PBEsol+DMFT predicts that Rh4PdPt3O8 (R-3m, No. 166) has a largest local d moment surviving at long times in the paramagnet of 0.173 μB, a maximum short-time (τ = 0) d-shell moment of 1.029 μB and a QP mass enhancement of 1.135.

r²SCAN gives a (10-10)-oriented surface of W2Co3Ni3 (R32, No. 155) (5.8 Å thin film) an E_surf of 2.56 J/m².

r2SCAN+SOC predicts that the (100) surface of Pd7GaAs2 (I4/mmm) (5.9 Å film) has a work function of 4.54 eV.

r2SCAN+rVV10 predicts that N substituting for C (site 1 of 2) in Nb2TiC3 (C2/m) (1 in 18) has an energy of substitution of -1.51 eV.